GaNi2SbTi2 (I-42d), (101) facet, terminated by half a layer of Ni over TiSb, Ni and TiGa
functional: r²SCAN
surface energy per unit area: 2.01 J/m²

AlLaO3 (Cmcm), substitutional Cl impurity at the O site, at (0, 0.31, 0.09), Wyckoff 8f, defect E_form minimized over allowed chemical potentials
functional: r2SCAN with HSE06 band edges
remark: further charges may be stable
energy of defect formation with the Fermi level at the gap centre: 1.15 eV